formula	symmetry	theory	result
NbCrGaC	P-6m2	DFT-r2SCAN	field gradient Vzz (Nb) 4.85 ×10²¹ V/m²; field gradient's asymmetry (Nb) 0.00; quadrupole coupling size (Nb) 37.5 MHz; highest NQR line (Nb) 6.25 MHz; field gradient Vzz (Cr) 1.07 ×10²¹ V/m²; field gradient's asymmetry (Cr) 0.00
LiTiCoGe	F-43m	r2SCAN shifted to the HSE06 gap	refractive index at long wavelengths 4.19; electronic permittivity 17.6; refractive index at 589 nm 5.60; onset of direct absorption at 1 per μm 2.35 eV; computed onset above band gap 0.50 eV; onset of direct absorption at 10 per μm 2.40 eV
YZnGa	Immm	DFT-r2SCAN	resistivity times mean free path along worst axis 17.9 ×10⁻¹⁶ Ω m²
Fr3Ca2I2Cl5	I4/mmm	r2SCAN+rVV10	electrons per atom (filled shells, I 5p) 5.7; band centre from the valence band top (filled shells, I 5p) -0.41 eV; electrons per atom (filled shells, Cl 3p) 5.8; band centre from the valence band top (filled shells, Cl 3p) -2.04 eV
LaPtCu4	P-6m2	DFT-r2SCAN	electrons per atom (filled shells, La 5d) 2.4; band centre from the Fermi level (filled shells, La 5d) -3.16 eV; electrons per atom (filled shells, La 4f) 0.2; band centre from the Fermi level (filled shells, La 4f) -2.74 eV; electrons per atom (filled shells, Pt 5d) 9.1; band centre from the Fermi level (filled shells, Pt 5d) -3.61 eV
Pb2Ge(SeO3)4	P2_1/c	r2SCAN shifted to the HSE06 gap	refractive index at 589 nm (along b) 2.03; refractive index at 589 nm (at 32° from c) 2.04; refractive index at 589 nm (at 39° from a) 2.09
Ba3ZnIn2	Cmmm	DFT-r2SCAN	electrons per atom (filled shells, In 5p) 2.7; band centre from the Fermi level (filled shells, In 5p) -1.04 eV
Cs2AgCu2F7	I4/mmm	DFT-HSE06	computed least direct gap 3.94 eV
CsPH2	Imm2	r2SCAN+rVV10	volume 26 Å³ per atom
ScRh2Sn2	Pmmn	DFT-r2SCAN	mean interband ε2 from 800 to 2500 nm 25
Sr5Ga9	R-3m	DFT-r2SCAN	mean Bader basin volume (Sr) 20.4 Å³; mean Bader basin volume (Ga) 25.8 Å³
Ba2U(SH)S4	Cmc21	DFT-HSE06	computed least direct gap 2.36 eV